Relaxed structures from a DFT study of these cases:
- the reaction Al* + F* + CH3SH(g) → Al(SCH3)* + HF(g) at a top Al atom (originally bonded to 3 F and 3 O) on fluorinated α-Al2O3(0001), with 10.2 F per nm²
- the reaction Al(SCH3)* + 2 F* → Al vacancy + AlF2(SCH3)(g) at a top Al atom (originally bonded to 3 F and 3 O) on fluorinated α-Al2O3(0001), with 10.2 F per nm²
- the reaction Al* + 3 F* → Al vacancy + AlF3(g) at a top Al atom (originally bonded to 3 F and 3 O) on fluorinated α-Al2O3(0001), with 10.2 F per nm²
- the reaction Al* + 3 F* + CH3SH(g) → Al vacancy + AlF2(SCH3)(g) + HF(g) at a top Al atom (originally bonded to 3 F and 3 O) on fluorinated α-Al2O3(0001), with 10.2 F per nm²
- a top Al atom (originally bonded to 3 F and 3 O) carrying 1 SCH3 (the surface has 1 F fewer) on fluorinated α-Al2O3(0001), with 10.2 F per nm²

They can include metastable forms and reference structures, such as a clean host or a free molecule. Learned potentials proposed many of the starting structures, and made any amorphous part.

A slab (Al56CF27H3O70S), relaxed in r2SCAN+rVV10 with the first 42 atoms held:
158
Lattice="12.5758 0 0 -6.2879 10.891 0 0 0 30" pbc="T T F"
F 8.126 1.446 6.001
F 3.639 3.002 6.001
F -0.848 4.56 6
F 7.23 6.113 6.001
F 2.74 7.672 6
F -1.755 9.225 6
F 6.331 10.783 6
Al 0.031 0.167 7.603
Al 8.114 1.724 7.604
Al 3.624 3.28 7.603
Al -0.867 4.836 7.604
Al 7.217 6.391 7.604
Al 2.726 7.947 7.604
Al -1.766 9.503 7.603
F 8.436 0.029 8.319
F 3.944 1.584 8.319
F -0.547 3.14 8.318
F 7.538 4.697 8.318
F 3.046 6.253 8.318
F -1.445 7.808 8.318
F 6.639 9.364 8.318
O 11.106 0.622 8.385
O 1.325 1.072 8.357
O 6.614 2.178 8.385
O 9.409 2.628 8.357
O 2.123 3.734 8.385
O 4.918 4.184 8.357
O -2.368 5.29 8.385
O 0.427 5.74 8.357
O 5.716 6.846 8.385
O -4.065 7.295 8.357
O 1.225 8.402 8.385
O 4.02 8.852 8.357
O -3.267 9.957 8.384
O -0.472 10.407 8.357
Al 5.508 1.033 9.221
Al 1.017 2.589 9.221
Al 9.102 4.145 9.221
Al 4.61 5.701 9.221
Al 0.118 7.257 9.221
Al -4.372 8.813 9.221
Al 3.712 10.369 9.221
Al 2.672 0.477 9.54
Al 10.749 2.032 9.535
Al 6.25 3.583 9.548
Al -2.727 6.693 9.539
Al 5.358 8.245 9.538
Al 0.867 9.806 9.539
Al 1.766 5.133 9.55
O 4.3 0.106 10.471
O 6.816 0.52 10.493
O 9.614 0.904 10.471
O -0.203 1.671 10.463
O 2.325 2.083 10.493
O 5.126 2.452 10.479
O 7.878 3.227 10.46
O 10.412 3.642 10.486
O 0.624 4.011 10.481
O 3.386 4.777 10.467
O 5.916 5.198 10.474
O 8.714 5.571 10.472
O -1.108 6.337 10.468
O 1.419 6.75 10.484
O 4.22 7.124 10.465
O 6.987 7.893 10.459
O -3.063 8.307 10.483
O -0.268 8.684 10.474
O 2.496 9.441 10.464
O 5.019 9.863 10.484
O -4.75 10.242 10.465
Al 0.029 0.017 11.269
Al 8.085 1.574 11.29
Al 3.611 3.125 11.333
Al -0.892 4.687 11.312
Al 7.185 6.232 11.299
Al 2.711 7.773 11.292
Al -1.779 9.347 11.285
Al 0.905 2.609 11.833
Al 8.942 4.183 11.816
Al 4.467 5.687 11.829
Al -0.01 7.238 11.819
Al -4.486 8.799 11.808
Al 3.586 10.349 11.793
Al 5.387 1.048 11.851
O 8.384 0.14 12.643
O 11.185 0.507 12.609
O 9.177 2.528 12.606
O 4.703 4.055 12.628
O 7.435 4.804 12.65
O 0.199 5.597 12.635
O 5.769 6.74 12.614
O 8.304 7.156 12.627
O 1.279 8.292 12.619
O 3.798 8.706 12.641
O 6.579 9.475 12.618
O -3.196 9.851 12.616
O 1.077 0.961 12.661
O 3.872 1.671 12.656
O 6.7 2.047 12.667
O -0.63 3.219 12.682
O 2.193 3.602 12.66
O -2.304 5.138 12.668
O 2.955 6.352 12.661
O -1.515 7.912 12.659
O -0.676 10.28 12.701
Al 10.735 2.094 13.39
Al 2.702 0.555 13.543
Al 5.447 8.325 13.543
Al 0.961 9.887 13.518
Al -2.667 6.778 13.612
Al 6.29 3.67 13.666
Al 1.81 5.187 13.66
Al 8.044 1.615 13.911
Al -0.95 4.658 13.936
Al 7.103 6.244 13.888
Al 2.592 7.758 13.88
Al -1.881 9.315 13.876
Al 6.213 10.847 13.863
Al 3.544 3.11 13.954
F 7.007 0.389 14.711
F 5.108 2.734 14.729
F 8.707 5.692 14.676
O 1.477 6.677 14.746
O 6.797 7.786 14.722
O -3.017 8.239 14.735
O 5.073 9.725 14.671
F -2.246 10.799 14.721
O 9.635 1.093 14.753
O 2.497 1.931 14.776
O 7.715 3.112 14.8
F 0.581 4.259 14.755
O 3.202 4.656 14.778
O 6.002 5.149 14.76
O -1.319 6.192 14.786
F 4.157 7.251 14.804
F -0.338 8.83 14.819
O 2.256 9.291 14.763
O 10.52 3.475 14.889
O -4.848 10.545 14.895
O -0.424 1.456 14.991
Al 3.57 10.255 15.33
Al 4.49 5.554 15.524
Al -0.024 7.113 15.511
Al -4.538 8.794 15.465
Al 1.241 1.305 15.743
Al 8.878 4.048 15.722
Al 10.704 1.922 16.006
F 9.544 2.792 16.97
F 8.483 5.027 16.994
F 4.429 5.844 17.133
F -0.009 7.388 17.124
F -4.554 8.974 17.101
F 0.935 1.652 17.32
S 10.517 0.011 17.411
H 8.158 0.678 17.623
C 8.936 0.324 18.294
H 2.356 10.272 18.747
H 9.127 1.069 19.06

A slab (Al56CF27H3O70S), relaxed in r2SCAN+rVV10 with the first 42 atoms held:
158
Lattice="12.5758 0 0 -6.2879 10.891 0 0 0 30" pbc="T T F"
F 8.126 1.446 6.001
F 3.639 3.002 6.001
F -0.848 4.56 6
F 7.23 6.113 6.001
F 2.74 7.672 6
F -1.755 9.225 6
F 6.331 10.783 6
Al 0.031 0.167 7.603
Al 8.114 1.724 7.604
Al 3.624 3.28 7.603
Al -0.867 4.836 7.604
Al 7.217 6.391 7.604
Al 2.726 7.947 7.604
Al -1.766 9.503 7.603
F 8.436 0.029 8.319
F 3.944 1.584 8.319
F -0.547 3.14 8.318
F 7.538 4.697 8.318
F 3.046 6.253 8.318
F -1.445 7.808 8.318
F 6.639 9.364 8.318
O 11.106 0.622 8.385
O 1.325 1.072 8.357
O 6.614 2.178 8.385
O 9.409 2.628 8.357
O 2.123 3.734 8.385
O 4.918 4.184 8.357
O -2.368 5.29 8.385
O 0.427 5.74 8.357
O 5.716 6.846 8.385
O -4.065 7.295 8.357
O 1.225 8.402 8.385
O 4.02 8.852 8.357
O -3.267 9.957 8.384
O -0.472 10.407 8.357
Al 5.508 1.033 9.221
Al 1.017 2.589 9.221
Al 9.102 4.145 9.221
Al 4.61 5.701 9.221
Al 0.118 7.257 9.221
Al -4.372 8.813 9.221
Al 3.712 10.369 9.221
Al 2.673 0.477 9.54
Al 10.748 2.034 9.534
Al 6.251 3.583 9.55
Al -2.727 6.692 9.542
Al 5.359 8.243 9.535
Al 0.866 9.807 9.541
Al 1.764 5.134 9.551
O 4.299 0.108 10.476
O 6.815 0.522 10.496
O 9.611 0.902 10.463
O -0.202 1.674 10.456
O 2.327 2.084 10.49
O 5.125 2.453 10.483
O 7.878 3.227 10.46
O 10.413 3.644 10.483
O 0.625 4.012 10.482
O 3.384 4.778 10.468
O 5.914 5.197 10.476
O 8.715 5.571 10.475
O -1.109 6.339 10.472
O 1.419 6.752 10.488
O 4.22 7.123 10.467
O 6.989 7.889 10.459
O -3.061 8.309 10.486
O -0.267 8.686 10.479
O 2.494 9.437 10.465
O 5.02 9.854 10.472
O -4.75 10.24 10.46
Al 0.024 0.016 11.248
Al 8.091 1.576 11.293
Al 3.608 3.127 11.33
Al -0.893 4.686 11.317
Al 7.187 6.228 11.303
Al 2.711 7.77 11.295
Al -1.78 9.35 11.291
Al 0.899 2.609 11.83
Al 8.947 4.18 11.822
Al 4.469 5.688 11.828
Al -0.014 7.244 11.826
Al -4.481 8.795 11.805
Al 3.582 10.345 11.783
Al 5.389 1.053 11.856
O 8.388 0.141 12.638
O 11.186 0.484 12.566
O 1.087 0.953 12.641
O 9.193 2.53 12.607
O 4.699 4.058 12.633
O 0.199 5.602 12.637
O 5.769 6.735 12.618
O 8.305 7.157 12.631
O 1.277 8.301 12.636
O 3.796 8.703 12.641
O 6.581 9.458 12.61
O -3.199 9.854 12.622
O 3.869 1.675 12.668
O 6.704 2.053 12.67
O -0.637 3.224 12.678
O 2.19 3.603 12.659
O 7.435 4.805 12.652
O -2.307 5.141 12.676
O 2.955 6.357 12.664
O -1.518 7.918 12.669
O -0.677 10.286 12.714
Al 10.76 2.062 13.416
Al 2.696 0.558 13.547
Al 5.445 8.313 13.541
Al 0.967 9.904 13.525
Al 1.805 5.2 13.647
Al -2.676 6.78 13.627
Al 6.294 3.674 13.671
Al 6.207 10.818 13.816
Al 8.061 1.634 13.912
Al 3.543 3.119 13.948
Al -0.966 4.657 13.942
Al 7.113 6.242 13.898
Al 2.596 7.774 13.891
Al -1.883 9.322 13.883
F 7.016 0.402 14.707
O 9.648 1.132 14.722
F 5.1 2.742 14.734
F 0.582 4.258 14.745
F 8.698 5.702 14.692
O 6.796 7.789 14.727
O -3.024 8.254 14.747
O 5.073 9.713 14.665
F -2.262 10.809 14.727
O -0.469 1.443 14.811
O 2.48 1.954 14.794
O 7.713 3.129 14.799
O 3.187 4.658 14.783
O 5.998 5.155 14.767
O -1.318 6.201 14.78
O 1.481 6.687 14.753
F 4.156 7.248 14.813
F -0.341 8.835 14.849
O 2.28 9.316 14.785
O 10.548 3.491 14.944
O -4.877 10.574 14.906
Al 3.591 10.33 15.282
Al 4.482 5.555 15.518
Al -0.027 7.116 15.508
Al -4.549 8.813 15.467
Al 1.134 1.379 15.661
Al 8.915 3.981 15.753
Al 10.804 1.933 16.074
F 10.451 0.187 16.781
F 9.45 2.618 16.94
H 1.304 4.153 17.002
F 8.706 5.006 17.031
F 4.389 5.803 17.135
F -0.013 7.264 17.141
F -4.577 9.007 17.105
S 0.124 2.07 17.579
C 0.641 3.83 17.799
H -0.257 4.443 17.818
H 1.148 3.882 18.758

A slab (Al56CF27H3O70S), relaxed in r2SCAN+rVV10 with the first 42 atoms held:
158
Lattice="12.5758 0 0 -6.2879 10.891 0 0 0 30" pbc="T T F"
F 8.126 1.446 6.001
F 3.639 3.002 6.001
F -0.848 4.56 6
F 7.23 6.113 6.001
F 2.74 7.672 6
F -1.755 9.225 6
F 6.331 10.783 6
Al 0.031 0.167 7.603
Al 8.114 1.724 7.604
Al 3.624 3.28 7.603
Al -0.867 4.836 7.604
Al 7.217 6.391 7.604
Al 2.726 7.947 7.604
Al -1.766 9.503 7.603
F 8.436 0.029 8.319
F 3.944 1.584 8.319
F -0.547 3.14 8.318
F 7.538 4.697 8.318
F 3.046 6.253 8.318
F -1.445 7.808 8.318
F 6.639 9.364 8.318
O 11.106 0.622 8.385
O 1.325 1.072 8.357
O 6.614 2.178 8.385
O 9.409 2.628 8.357
O 2.123 3.734 8.385
O 4.918 4.184 8.357
O -2.368 5.29 8.385
O 0.427 5.74 8.357
O 5.716 6.846 8.385
O -4.065 7.295 8.357
O 1.225 8.402 8.385
O 4.02 8.852 8.357
O -3.267 9.957 8.384
O -0.472 10.407 8.357
Al 5.508 1.033 9.221
Al 1.017 2.589 9.221
Al 9.102 4.145 9.221
Al 4.61 5.701 9.221
Al 0.118 7.257 9.221
Al -4.372 8.813 9.221
Al 3.712 10.369 9.221
Al 2.673 0.477 9.539
Al 10.748 2.034 9.534
Al 6.251 3.583 9.549
Al -2.727 6.692 9.543
Al 5.359 8.243 9.536
Al 0.866 9.806 9.54
Al 1.764 5.133 9.552
O 4.299 0.108 10.474
O 6.816 0.522 10.494
O 9.611 0.902 10.463
O -0.203 1.674 10.455
O 2.327 2.085 10.49
O 5.126 2.453 10.481
O 7.879 3.228 10.46
O 10.413 3.645 10.485
O 0.625 4.013 10.484
O 3.385 4.779 10.468
O 5.915 5.197 10.476
O 8.715 5.572 10.476
O -1.109 6.338 10.474
O 1.418 6.751 10.487
O 4.22 7.123 10.468
O 6.989 7.888 10.46
O -3.062 8.309 10.486
O -0.268 8.685 10.479
O 2.494 9.437 10.465
O 5.02 9.854 10.472
O -4.75 10.239 10.459
Al 0.024 0.017 11.245
Al 8.091 1.577 11.292
Al 3.61 3.127 11.329
Al -0.892 4.685 11.323
Al 7.187 6.227 11.305
Al 2.71 7.769 11.296
Al -1.779 9.35 11.29
Al 0.9 2.612 11.83
Al 8.949 4.181 11.823
Al 4.468 5.688 11.83
Al -0.015 7.241 11.828
Al -4.483 8.794 11.805
Al 3.581 10.345 11.782
Al 5.391 1.053 11.852
O 8.386 0.139 12.639
O 11.185 0.485 12.565
O 1.087 0.953 12.637
O 9.194 2.529 12.606
O 4.701 4.057 12.631
O 0.199 5.602 12.644
O 5.771 6.735 12.619
O 8.305 7.159 12.635
O 1.277 8.299 12.633
O 3.796 8.704 12.643
O 6.58 9.458 12.611
O -3.201 9.853 12.621
O 3.873 1.676 12.66
O 6.705 2.052 12.666
O -0.635 3.227 12.679
O 2.19 3.604 12.661
O 7.438 4.806 12.653
O -2.306 5.141 12.682
O 2.954 6.357 12.665
O -1.52 7.917 12.669
O -0.679 10.287 12.708
Al 10.761 2.066 13.414
Al 2.701 0.561 13.535
Al 5.443 8.312 13.544
Al 0.962 9.9 13.524
Al -2.675 6.779 13.632
Al 6.296 3.673 13.67
Al 1.805 5.197 13.66
Al 6.205 10.822 13.81
Al 8.06 1.629 13.908
Al 3.547 3.122 13.947
Al 7.114 6.241 13.9
Al 2.594 7.77 13.89
Al -1.883 9.322 13.881
Al -0.963 4.658 13.954
F 7.015 0.401 14.706
O 9.65 1.128 14.722
F 5.102 2.739 14.732
F 8.701 5.704 14.697
O 6.795 7.789 14.731
O 5.075 9.718 14.669
F -2.263 10.81 14.724
O -0.467 1.459 14.801
O 2.486 1.949 14.78
O 7.712 3.122 14.796
F 0.581 4.257 14.763
O 3.195 4.66 14.781
O 6 5.153 14.766
O -1.315 6.206 14.787
O 1.481 6.687 14.758
F 4.159 7.252 14.807
O -3.026 8.259 14.754
F -0.336 8.843 14.829
O 2.276 9.311 14.782
O 10.543 3.489 14.949
O -4.88 10.576 14.902
Al 3.584 10.324 15.274
Al 4.487 5.555 15.522
Al -0.024 7.122 15.517
Al -4.553 8.82 15.461
Al 1.14 1.378 15.645
Al 8.907 3.972 15.758
Al 10.8 1.918 16.07
F 10.42 0.17 16.787
F 9.453 2.606 16.946
F 8.625 4.982 17.033
F 4.425 5.838 17.135
F -0.025 7.379 17.134
F -4.619 9.053 17.101
S 0.155 2.152 17.533
H -6.153 10.671 18.188
C 0.089 0.734 18.705
H 11.737 0.827 19.262
H 0.94 0.842 19.371
